Q: What does HSE06 on r2SCAN+rVV10 geometries give for Sc/V co-doped orthorhombic Pbcn HfO2 with 6.25% Sc and 6.25% V on the cation sites (stress-free, one quasi-random Hf28Sc2V2O64 cell) (remark: not checked against measurements)?
A: The energy relative to the polar Pca21 phase is -35.4 meV per formula unit.

Q: What does r2SCAN meta-GGA give for orthorhombic HfO2 (Pbcn, nonpolar) with cation substitution levels of 12.5% Al and 6.25% Si and a compensating O-site vacancy fraction of 3.12% (stress-free, one quasi-random Hf26Al4Si2O62 cell) (remark: not checked against measurements)?
A: The energy relative to the polar Pca21 phase is -47.8 meV per formula unit.

Task: estimate the DFT-LDA result for N,F-codoped tetragonal Hf0.5Zr0.5O2 (P42/nmc) with anion-site fractions of 3.12% N and 3.12% F (stress-free, one quasi-random Hf16Zr16O60N2F2 cell) (remark: the same calculation in r2SCAN+rVV10 missed its lab check; the tetragonal cell is distorted, and is tetragonal only on average).
Answer: energy relative to the polar Pca21 phase 43.2 meV per formula unit

Q: What does r2SCAN+rVV10 give for tetragonal (P42/nmc) ZrO2 with Si on 3.12% of the cation sites and Ce on 3.12% of the cation sites (stress-free, one quasi-random Zr30SiCeO64 cell) (remark: this method missed its lab check)?
A: The energy relative to the polar Pca21 phase is -29.8 meV per formula unit.